Computed values

- cobalt disilicide (Fm-3m, No. 225), fluorite structure, equibiaxial tensile strain in the (110) plane, relaxed along the plane normal: r²SCAN (remark: past the first instability in r2SCAN) in-plane normal stress (along [001], at the highest stress, positive in tension) 22.7 GPa, in-plane normal stress (perpendicular to [001] in the plane, at the highest stress, positive in tension) 23.0 GPa, shortest Si-Si distance (among the unstrained crystal's neighbours, at the highest stress) 2.58 Å, longest Si-Si distance (among the unstrained crystal's neighbours, at the highest stress) 3.46 Å, shortest Co-Si distance (among the unstrained crystal's neighbours, at the highest stress) 2.35 Å, longest Co-Si distance (among the unstrained crystal's neighbours, at the highest stress) 2.50 Å
- m-zirconium dioxide, native Zr interstitial (Zr_i), charge +1, spin 1/2, about C1 symmetry, nucleus: Zr with 7 O at 2.05 to 2.28 Å, 5.32 Å from the atom with the most spin: r²SCAN on HSE06 geometries (remark: hardly checked against measurements for such a metal; the orbital term is left out, and may be large; the isotropic part lacks core polarization; in a test radical the isotropic part was over 25% off the all-electron value) axial ⁹¹Zr hyperfine coupling b (A∥ = a + 2b) -0.48 MHz
- gaseous W(CO)3(PH3), name: tricarbonyl(phosphine)tungsten: ωB97M-V//ωB97X-D3(BJ) (remark: not checked against measurements; far from the other functionals) adiabatic ionization energy 7.23 eV
- single N-for-O substitution in an amorphous oxide with cation composition In:Ga:Zn = 1:1:2, O site originally coordinated by two Ga at 1.84 and 1.88 Å and one Zn at 1.97 Å: DD-PBE0 (remark: a learned potential made the glass; not checked against measurements, and a related check on crystals missed; one site in one model; includes a lasting rearrangement of the glass) transition level below conduction band (+1/-1) 0.90 eV, transition level above valence band (+1/-1) 2.60 eV
- wurtzite GaN (P63mc), B on Ga's site next to interstitial N, charge +1, spin 1, about Cs symmetry, nucleus: B with 4 N at 1.60 to 1.65 Å, part of the defect, 1.61 Å from the atom with the most spin: PBEsol on HSE06 geometries isotropic ¹¹B hyperfine coupling a 16.6 MHz, axial ¹¹B hyperfine coupling b (A∥ = a + 2b) 4.81 MHz, quadrupole coupling eQVzz/h of ¹¹B 0.88 MHz, net spin on the atom (in its Voronoi cell) 0.059 electrons
- SiO2 layer on the 4H-SiC(1-100) surface, O atom (bonded to 1 H at 0.98 Å and 1 Si at 1.61 Å with an angle of 109°; bonded to the added H; 1.3 Å into the amorphous SiO2 from the interface) at interstitial H (charge -1; 0.6 Å into the amorphous SiO2 from the interface) in a stack: HSE06 (remark: one small model of the interface; the H stays a proton, with its electrons on the stack's own atoms) intrinsic-atomic-orbital (IAO) charge of O (ground state) -0.84 e
- SiH3OH* on Si-terminated Mo3Si(110): optB88-vdW//rev-vdW-DF2 (remark: the same calculation in rev-vdW-DF2 missed its lab check on binding energies) harmonic free energy of adsorption at 10 Pa (200 °C) -0.12 eV, harmonic free energy of adsorption at 10 Pa (300 °C) 0.15 eV, harmonic free energy of adsorption at 10 Pa (400 °C) 0.41 eV
- Si4O5N2 with an amorphous structure, one NO molecule, site: one cell's bottleneck, ring: 8 Si, 3 N, 5 O, center to nearest atom of undisturbed glass: 1.97 Å, shortest contact: O–O 2.41 Å: PBE0-D3(BJ) on r²SCAN+rVV10 geometries (remark: not checked against measurements; a learned potential made the glass; the search can miss sites where the gas takes an electron or reacts) barrier to permeation (highest point of the easiest path through the glass, relative to the free gas) 0.83 eV
- Ga+Nb co-substituted ZrO2 with the tetragonal P42/nmc structure (cation-site fractions: 12.5% Ga, 12.5% Nb), 0 GPa, Zr24Ga4Nb4O64 quasirandom supercell, single configuration: LDA (remark: not checked against measurements; the tetragonal cell is distorted, and is tetragonal only on average) shortest edge of the pseudocubic cell 4.991 Å, middle edge of the pseudocubic cell 4.993 Å, longest edge of the pseudocubic cell 5.157 Å
- a-In–Ga–Zn–O with cation ratio In:Ga:Zn = 2:1:2, O atom (bonded to 1 Ga and 3 Zn; 3.88 Å from the defect) at interstitial H (charge -1; as a hydroxyl; nearest metals Ga at 2.4 Å, Zn at 2.4 Å, Zn at 2.6 Å, Zn at 2.7 Å and Zn at 2.9 Å): LAK on r²SCAN geometries (remark: such values missed their lab check; a learned potential made the glass; metals trap two of the electrons, and in HSE06 such forms are almost never as stable as charge +1; includes a lasting rearrangement of the glass) quadrupole coupling C_Q of ¹⁷O 1.41 MHz
- aqueous cleavage of the Si-O bond of Si(OH)2-O in the ring Si(OH)2O(SiH2O)3 (a cluster model of SiO2) by F⁻, plus 3 explicit H2O, etchant conc. 1 M, proceeding associatively: ωB97M-V/C-PCM//B3LYP-D4 (remark: this method missed its lab check) Gibbs energy of the reactant complex relative to the separated reactants (25 °C) 9.0 kJ/mol, Gibbs energy of the first transition state relative to the separated reactants (Si-F forms, 25 °C) 27.4 kJ/mol, Gibbs energy of the intermediate relative to the separated reactants (adduct, 25 °C) 23.4 kJ/mol, Gibbs energy of the second transition state relative to the separated reactants (Si-O breaks, 25 °C) 52.7 kJ/mol, Gibbs energy of the product complex relative to the separated reactants (25 °C) 25.6 kJ/mol
- one Au atom on free-standing pristine monolayer 1H-MoS2: r²SCAN+rVV10 (remark: this method missed its lab check) binding energy (at its deepest site, against the free atom, positive if bound) 1.04 eV, energy relative to the free atom (at the transition state for passing through) 5.10 eV, energy relative to bulk Au (at its deepest site) 2.77 eV, energy relative to bulk Au (at the transition state for passing through) 8.92 eV
- (Al, Nb) co-doped monoclinic Hf0.5Zr0.5O2 (P21/c) with 12.5% Al and 12.5% Nb on the cation sites, 0 GPa, Hf12Zr12Al4Nb4O64 quasirandom supercell, single configuration: r²SCAN+rVV10 effective coordination number of Al 5.2, mean bond length of Al 1.921 Å, effective coordination number of Hf 6.6, mean bond length of Hf 2.118 Å, effective coordination number of Zr 6.5, mean bond length of Zr 2.121 Å
- rhodium metal (Fm-3m, No. 225), Mg at a substitutional site (Mg_Rh): r²SCAN + defect scattering theory residual resistivity in the dilute limit 3.06 μΩ cm per at.%
- IGZO (P2/m, No. 10), P at the O position (P_O), ordered cations, at the O site with nearest neighbours 3 In + 1 Zn (d_avg = 2.12 Å), spin moment 1 μB in the +6 charge state and 0 μB in the +5 charge state: r²SCAN (remark: it has rearranged away from the named sites; one charge is never the lowest (negative U); an unsure charge correction; one charge would lose its carrier to a band; from an extrapolated curve; such values missed their lab check) relaxation energy (charge +6, from the geometry of charge +5) 0.84 eV, Huang Rhys factor (charge +6, from the geometry of charge +5) 36
- cubic boron arsenide, B-site vacancy (V_B), spin magnetic moments of 2 and 1 μB in charge states -1 and -2, respectively: HSE06 (remark: the spin is unsure; the carrier changes its orbital on the way; such barriers missed their lab check, and real ones can be far lower) Marcus capture barrier (electron capture at charge -1) 0.57 eV, Marcus capture barrier (hole capture at charge -2) 1.98 eV
- InP(100)-(2×2), ending in P dimers with one H each, etch step *In + *PH + HF(g) + HF(g) → *In-F + *PH-H + HF(g) (HF splitting its H-F bond over In and PH, with a second HF as the proton's relay), surface unit cell of 1.39 nm²: RPBE//r²SCAN+rVV10 (remark: not checked against measurements) co-adsorption energy of both molecules before reaction (negative if bound) -0.53 eV, reaction energy (from the separated reactants to the separated products) -0.26 eV, reaction energy (from the separated reactants to the adsorbed products, before desorption) -0.45 eV, desorption energy of the gaseous product 0.19 eV
- an isolated pair of neutral Al and Sn atoms, lowest electronic state found, classical scattering by the repulsive part of the potential, by centre-of-mass energy: scalar-relativistic PBE0 (remark: not checked against measurements; the basis may hold a barely bound electron too tightly) momentum-transfer cross section (at 3000 eV) 0.557 Å²
- a-In–Ga–Zn–O with cation ratio In:Ga:Zn = 2:3:1, In atom (with a share of the trapped electrons; neighbours O at 2.19, 2.21, 2.22 and 2.33 Å; nearest metal In at 3.25 Å; 2.2 Å from the defect) at an O vacancy (charge 0; the missing O was bonded to 2 In and 1 Ga; nearest metals In at 2.2 Å, In at 2.3 Å, Ga at 2.9 Å, In at 3.0 Å and Zn at 3.4 Å): LAK on r²SCAN geometries (remark: such values missed their lab check, which had only other elements; a learned potential made the glass; it may ionize in a larger cell) quadrupole coupling C_Q of ¹¹⁵In 102 MHz, field-gradient asymmetry η 0.57
- hydroxylated bixbyite-type In2O3(111) (3.4 bridging OH nm⁻²), band of the skeletal bend at Mo bonded to Cl and three O (mixed with the skeletal bend at In bonded to six O; 3 modes per cell) at the reacting site after the step O-H* + MoO2Cl2 → O-MoO2Cl* + HCl, 1.8 nm² supercell: r²SCAN+rVV10 (remark: such values missed their lab check in r2SCAN+rVV10; the product may have lower forms) harmonic wavenumber (intensity-weighted mean) 339 cm-1, harmonic wavenumber with D in place of H 339 cm-1
- gas-phase dissociative ionization e⁻ + SiMe(OMe)3 → Si(OMe)3 + CH3⁺ + 2 e⁻: PBE0-D3(BJ)//ωB97X-D3(BJ) (remark: not checked against measurements) thermochemical threshold energy at 0 K 13.99 eV
- Al-doped Pbcn HfO2 (18.8 cat.% Al) with compensating O vacancies on 4.69% of O sites, 0 GPa, Hf26Al6O61 quasirandom supercell, single configuration: r²SCAN+rVV10 effective coordination number of Al 4.8, mean bond length of Al 1.862 Å, effective coordination number of Hf 5.7, mean bond length of Hf 2.072 Å, effective coordination number of O 2.8, mean bond length of O 2.022 Å
- hexafluoroacetylacetone (enol) adsorbed on amorphous Si3N4 with 4.3 NH2 and 4.3 NH per nm², adsorbed without dissociation, 0.86/nm²: r²SCAN+rVV10 (remark: one small patch, and a learned potential made the glass; the surface is metastable, as it has a lower form; at best metastable, as a reacted form is lower in r2SCAN+rVV10) deformation energy of the surface 0.04 eV, deformation energy of the adsorbate 0.09 eV, interaction energy of the deformed adsorbate and surface -0.92 eV, nonlocal dispersion term of the adsorption energy -0.54 eV
- gas-phase ligand exchange between SiH3N(CH3)2 and BCl3 to form SiH2ClN(CH3)2 and BHCl2: r²SCAN-D4//ωB97X-D3(BJ) (remark: not checked against measurements) activation enthalpy at 298 K (from separated reactants, singlet path) 34.7 kJ/mol
- PFO* dissociation to PF* + O* at the (0001) surface of ruthenium: rev-vdW-DF2 O-P distance in the transition state (breaking bond) 2.04 Å, magnitude of the transition state's imaginary frequency (rigid slab) 351 cm-1, net Bader charge on the adsorbate in the transition state -0.67 e, zero-point correction to the forward barrier -0.04 eV
- gaseous Sn(tBu)(NMe2)2, name: (tert-butyl)bis(dimethylamido)tin: PBE0-D3(BJ)//ωB97X-D3(BJ) (remark: not checked against measurements) vertical ionization energy 6.36 eV, adiabatic ionization energy 5.93 eV, vertical electron affinity 1.23 eV, adiabatic electron affinity 1.88 eV, anion vertical detachment energy 2.16 eV
- Si-Si bond hydrolysis (Si cluster model: SiH(SiH3)2-SiH3, assisting ion: F⁻, solvent: water), plus 3 explicit H2O, etchant conc. 1 M, proceeding associatively: r²SCAN-D4/SMD//B3LYP-D4 (remark: this method missed its lab check) Gibbs energy barrier at 25 °C (largest rise from the reactants or any minimum reached first) 122.1 kJ/mol, log10 of the Eyring rate per bond in s⁻¹ (25 °C, 1 mol/L of etchant) -8.6
- a-In–Ga–Zn–O with cation ratio In:Ga:Zn = 1:2:1, Ga atom (bonded to 4 O; 2.99 Å from the defect) at an O vacancy holding one H (charge +1; as H on metal; the missing O was bonded to 1 In, 2 Ga and 1 Zn; nearest metals Zn at 1.9 Å, In at 2.0 Å, Ga at 2.4 Å, Ga at 2.9 Å and Ga at 3.2 Å): LAK on r²SCAN geometries (remark: such values missed their lab check; a learned potential made the glass; includes a lasting rearrangement of the glass) quadrupole coupling C_Q of ⁷¹Ga 13.0 MHz
- tetragonal (P42/nmc) ZrO2 with Ce on 12.5% of the cation sites, clamped to the polar phase's (111) plane at +2% biaxial strain, in its own lowest orientation, one quasi-random Zr28Ce4O64 cell: r²SCAN+rVV10 (remark: the tetragonal cell is distorted, and is tetragonal only on average) volume per cation site 35.21 Å³, mean in-plane stress (positive if tensile) 3.1 GPa
- amorphous Ga2O3, O atom (bonded to 3 Ga; 2.75 Å from the defect) at an O vacancy (charge +2; the missing O was bonded to 3 Ga; nearest metals Ga at 2.1 Å, Ga at 2.1 Å, Ga at 2.3 Å, Ga at 2.7 Å and Ga at 3.1 Å): r²SCAN (remark: such values missed their lab check; a learned potential made the glass) quadrupole coupling C_Q of ¹⁷O 6.10 MHz, field-gradient asymmetry η 0.24
- ScF3(100) surface at its five-coordinated site, reaction Sc* + F* + CH4(g) → Sc(CH3)* + HF(g) at a top Sc atom (originally bonded to 5 F), surface unit cell of 1.62 nm²: RPBE//r²SCAN+rVV10 (remark: not checked against measurements; a state may be metastable) reaction energy of the ligand's uptake 3.40 eV
- TiHBr3* on Al-terminated Al3Ti(110): rev-vdW-DF2 shortest bond from adsorbate Ti to surface Ti 2.73 Å, shortest bond from adsorbate Ti to surface Al 2.81 Å, shortest bond from adsorbate Br to surface Al 2.51 Å, shortest bond from adsorbate H to surface Al 1.73 Å, longest Ti-Br bond length within the adsorbate 2.63 Å, Ti-H bond length within the adsorbate 1.85 Å